ZrPdP [Pnma] / r²SCAN / bare intraband plasma frequency ħω_p: 2.62 eV / minimum unscreened plasma energy over polarizations: 2.29 eV / energy of the lowest plasmon mode: 18.71 eV / opaque-surface solar absorptance α<sub>sol</sub>: 50 % / visible light transmittance of a 10 nm film: 23 % / spectral width of the hyperbolic regime: 0.00 eV
rhombohedral ordered USe0.5S0.5 [R-3m] / r²SCAN / bare intraband plasma frequency ħω_p: 1.48 eV / energy of the lowest plasmon mode: 13.20 eV / plasmonic quality factor −ε<sub>1</sub>/ε<sub>2</sub> at 633 nm: 0.25 / opaque-surface solar absorptance α<sub>sol</sub>: 47 % / visible light transmittance of a 10 nm film: 40 % / absorptive part ε<sub>2</sub> of the interband dielectric function averaged from 800 to 2500 nm: 39
MnCuZn4 [P4/mmm] / r²SCAN / bare intraband plasma frequency ħω_p: 7.45 eV / minimum unscreened plasma energy over polarizations: 7.19 eV / energy of the lowest plasmon mode: 13.50 eV / plasmonic quality factor −ε<sub>1</sub>/ε<sub>2</sub> at 633 nm: 0.42 / opaque-surface solar absorptance α<sub>sol</sub>: 30 % / visible light transmittance of a 10 nm film: 24 %
Sr<sub>2</sub>AuGa<sub>3</sub> [P-6m2] / r²SCAN / bare intraband plasma frequency ħω_p: 4.28 eV / minimum unscreened plasma energy over polarizations: 2.78 eV / energy of the lowest plasmon mode: 11.44 eV / opaque-surface solar absorptance α<sub>sol</sub>: 45 % / visible light transmittance of a 10 nm film: 24 % / spectral width of the hyperbolic regime: 0.00 eV